Task: estimate the LAK on r2SCAN geometries result for an O atom (bonded to 3 In and 1 Zn at 2.03 to 2.29 Å) in amorphous In-Ga-Zn-O (In:Ga:Zn = 2:1:1) (defect-free, quenched sample 2) (remark: such values missed their lab check; a learned potential made the glass).
Answer: nuclear quadrupole coupling constant C_Q of ¹⁷O 1.85 MHz

Q: What does r2SCAN+rVV10 on r2SCAN geometries give for the recoil ejection of SiH2 from the surface of Si0.5Ge0.5(100)-(2×1), with one H on each dimer atom, then modified (added HCl: 1.6 per nm²) (kick along the outward normal to the group SiH2 as a whole, which has 1 Si-Si and 1 Si-Ge bonds to the surface and whose Si lies 1.87 Å below the highest atom, 1.22 nm² cell at 0 K) (remark: not checked against measurements)?
A: The rigid separation energy of neutral SiH2 from the surface (no atoms relaxed) is 5.11 eV.

Task: estimate the r²SCAN result for Al2O3 (R-3c, rhombohedral) (corundum-type structure, in tension along [0001], other stresses relaxed) (remark: past the first instability in r2SCAN).
Answer: d_min(Al–O) at peak stress (neighbor pairs of the unstrained lattice) 1.87 Å and max. Al-O interatomic distance at max. stress (zero-strain neighbor list) 2.21 Å

Q: What does r2SCAN+rVV10 give for bis(ethylcyclopentadienyl)ruthenium adsorbed on OH-terminated a-MoO3 (4.1 OH/nm²) as a model for molybdenum native oxide (1.46 nm² cell) (remark: an electron probably moves on adsorption; its electronic state is in doubt; one patch of a glass that a learned potential made; the adsorbed molecule is an ion)?
A: The supercell dipole moment change due to adsorption, positive when the positive end points to the vacuum is 1.24 e Å, the zero-point energy (ZPE) contribution to the adsorption energy is 0.03 eV and the entropy change upon adsorption within the harmonic approximation, T = 250 °C, p = 1 bar is -168 J/(mol K).

Q: What does r²SCAN give for an In atom (with a share of the trapped electrons; neighbours O at 2.10, 2.19, 2.29 and 2.38 Å; nearest metal Ga at 3.05 Å; 4.1 Å from the defect) at interstitial H (charge -1; as a hydroxyl; nearest metals Zn at 2.3 Å, Ga at 2.4 Å, In at 2.6 Å, In at 2.6 Å and In at 2.9 Å) in amorphous In-Ga-Zn oxide (In:Ga:Zn = 10:1:1) (remark: a learned potential made the glass; it may ionize in a larger cell; metals trap two of the electrons, and in HSE06 such forms are almost never as stable as charge +1; includes a lasting rearrangement of the glass)?
A: The n_s(defect) − n_s(no defect) within the same atom's sphere is 0.22.

Task: estimate the r2SCAN on r2SCAN+rVV10 geometries result for intact adsorbed HNMe2 on hydroxylated monoclinic HfO2 (-111) facet with 2.3 terminal OH and 2.3 μ-OH groups per nm² (coverage 0.76 per nm²).
Answer: E_vac(with adsorbate) − E_vac(without adsorbate) -0.44 eV

Task: estimate the r2SCAN ΔSCF on HSE06 geometries result for a Si atom (bonded to 4 Si at 2.33 to 2.35 Å; 2.9 Å into the Si0.75Ge0.25 from the interface) in a stack of SiO2 on strained Si0.75Ge0.25(110) lattice-matched in plane to Si (remark: atoms' shifts narrowly missed their lab check; one small model of the interface; the frozen core made Si's shifts 12% too large in test molecules).
Answer: ΔBE(Si 2p) vs. the Si0.75Ge0.25 interior mean -0.14 eV

Task: estimate the optB88-vdW//r2SCAN+rVV10 result for the reaction C8H11O2Si* + H* → C6H6 + C2H6O2Si* at a full inhibitor layer of trimethoxy(phenyl)silane (bound by SiPh(OMe)3 + H* → SiC8H11O2* + CH4O; 2.1 per nm²) on a-SiO2 with an OH site density of 4.1 sites/nm² (1.45 nm² cell) (remark: r2SCAN+rVV10 missed its lab check on layers' densities and losses; one patch of a glass that a learned potential made; the slab has a lower form).
Answer: activation energy 1.67 eV, heat of reaction at the DFT energy level (ΔE), to adsorbed products -0.85 eV, reaction energy ΔE, products fully separated -0.24 eV and energy required to desorb the gaseous product 0.61 eV

Q: What does a mean-field microkinetic model on optB88-vdW//rev-vdW-DF2 (worse than guessing on published processes) give for thermal ALD of Mo3Si on Si-terminated Mo3Si(110) using MoO2Cl2, SiCl4 and H2 in sequence (doses: 10 Pa for 2 s then 100 Pa for 10 s then 100 Pa for 10 s, with 5 s purges) (remark: this model missed its lab check; saturation is unsure, as dense layers rebuild the surface; no growth of Mo3Si, with solid MoO2 favoured; that may be false, as this functional puts deposition too far uphill)?
A: The net Mo growth per cycle at 200 °C is 0.024 atoms/nm² and the net Si growth per cycle at 200 °C is 0.00 atoms/nm².

Task: estimate the ωB97M-V//PBE0-D3(BJ) result for the gas-phase reaction MgH2 + H2O → MgH(OH) + H2 (remark: not checked against measurements).
Answer: 298 K reaction enthalpy -104.8 kJ/mol, ΔG (298 K, 1 bar) -106 kJ/mol, ΔG (500 K, 1 bar) -106 kJ/mol and ΔG (700 K, 1 bar) -106 kJ/mol

Q: What does ωB97X-D3(BJ) give for gaseous Ti(OMe)3(SMe) (name: (methanethiolato)trimethoxotitanium)?
A: The largest oxygen–titanium–sulfur bond angle is 109 deg.

Task: estimate the ωB97M(2) with measured sublimation enthalpies result for the reaction Ru(Me-amd)2(CO)2(g) + 4 HCOOH(g) → Ru(s) + 4 HCN(g) + 10 CO(g) + 11 H2(g) (Me-amd: N,N'-dimethylacetamidinate) (remark: the same calculation in ωB97M-V missed its lab check).
Answer: Δ_rH(298 K) 13.09 eV

Q: What does PBEsol give for hexagonal wurtzite GaN having Mg on 6.25% of its cation sites and compensating vacancies on 2.08% of its N sites (stress-free, one quasi-random Ga45Mg3N47 cell, single domain) (remark: not checked against measurements)?
A: The piezoelectric stress coefficient e33 is 0.82 C/m², the piezoelectric stress coefficient e31 is -0.47 C/m², the piezoelectric stress coefficient e15 is -0.31 C/m² and the e31,f piezoelectric coefficient of a substrate-clamped film is -0.68 C/m².

Q: What does rev-vdW-DF2 give for AlMeCl2 adsorbed on bare C54-TiSi2(001) (coverage 0.64 per nm², intact) (remark: the thin slab distorts; the surface is metastable, as it has a lower form; at best metastable, as a reacted form is lower in r2SCAN+rVV10)?
A: The shortest Cl-Ti bond length between adsorbate and surface is 2.53 Å.

Task: estimate the r2SCAN+rVV10//rev-vdW-DF2 result for the surface reaction SiH3CH3* → SiH2CH3* + H* on the Ni-terminated δ-Ni2Si(100) surface (axes b < a < c) (remark: not checked against measurements).
Answer: energy of reaction with all species adsorbed separately -0.55 eV

Q: What does ωB97X-D3(BJ) give for the gas-phase reaction between TiBr4 and SiH2 yielding the insertion product Ti(SiH2Br)Br3?
A: The bond length r(Ti–Br) (reactant 1, reacting bond) is 2.30 Å, the Mayer bond order of the reacting Ti-Br bond in the first reactant is 1.24 and the Ti partial charge in the first reactant (Hirshfeld scheme) is 0.30 e.

Task: estimate the B3LYP-D4/C-PCM result for the first transition state in the aqueous cleavage of the Ge-O bond of GeCl3-OGeH3 (a cluster model of GeO2) by acid hydrolysis with H3O⁺ (3 further explicit waters, etchant at 1 mol/L, associative path; at this point: Ge-O forms).
Answer: Ge–O(leaving group) distance 1.764 Å, modulus of the imaginary frequency ω_i 77 cm-1, bond-forming Ge–O distance 2.482 Å and ∠(incoming group···central atom–leaving group) 81 deg

Q: What does RPBE//rev-vdW-DF2 give for surface-bound CoF2 on silicon-terminated CoSi2(111) (remark: the same calculation in rev-vdW-DF2 missed its lab check; some starts fell apart, so it may be short-lived)?
A: The binding energy to the surface (negative if bound) is -2.16 eV and the formation energy E_f with respect to solid cobalt and gaseous HF and H2 is -0.27 eV.

Task: estimate the rev-vdW-DF2 result for Mo(111) slab with adsorbed atomic O.
Answer: net QTAIM charge on the adsorbate -1.13 e, adsorption-induced work function shift Δφ for a surface area of 1.2 nm² per adsorbate -0.01 eV and maximum harmonic vibrational wavenumber of the adsorbate 473 cm-1

Task: estimate the RPBE on r2SCAN geometries result for zinc diffusion via vacancies in MoSi2 (I4/mmm, tetragonal) (on Si's site, paired with a vacancy of Si) (remark: the same calculation in r2SCAN missed its lab check; may not be converged with the cell's size).
Answer: Q at fixed vacancy concentration 0.84 eV

Q: What does B2GP-PLYP-D3(BJ)//ωB97X-D3(BJ) give for gaseous MoHF2 (name: difluorohydridomolybdenum) (remark: the doublet is spin-contaminated, so the true gap may differ much)?
A: The E_elec(S = 1/2) − E_elec(S = 3/2) is 0.51 eV.

Task: estimate the ωB97X-D3(BJ) result for gaseous CH2ClI⁺ (doublet, cation of: chloroiodomethane).
Answer: ZPVE 0.777 eV, harmonic wavenumber of the lowest-frequency vibration 178 cm-1 and ω_max (harmonic) 3267 cm-1

Task: estimate the scalar-relativistic r2SCAN result for an isolated neutral Kr–Cs atom pair (lowest electronic state found, spin-unrestricted).
Answer: S² expectation value at an internuclear distance of 1.3 Å 3.76, S² expectation value at an internuclear distance of 1.4 Å 0.82, S² expectation value at an internuclear distance of 1.5 Å 1.05, S² expectation value at an internuclear distance of 1.6 Å 0.75, S² expectation value at an internuclear distance of 1.8 Å 0.75 and S² expectation value at an internuclear distance of 2 Å 0.75

Task: estimate the LDA result for a bilayer of H-MoSTe (Te-Mo-S from the bottom) on MoSe2 in AbA AcA stacking (sites lettered from the bottom, anions in capitals, strained to a common lattice) (remark: not checked against measurements).
Answer: total energy relative to the AbA BaB configuration 84.70 meV per unit cell, interlayer distance between facing atomic planes 3.923 Å and electrostatic potential difference (vacuum above minus vacuum below) -1327.4 mV